{"formula": "CsRbAgInBr6", "sg": "F-43m", "xc": "DFT (PBEsol)", "remark": "doubtful: the cell and its end members may not have kept one structure", "enthalpy of mixing ΔH_mix from the Fm-3m end members Cs2AgInBr6 and Rb2AgInBr6 [meV per atom]": 0.181}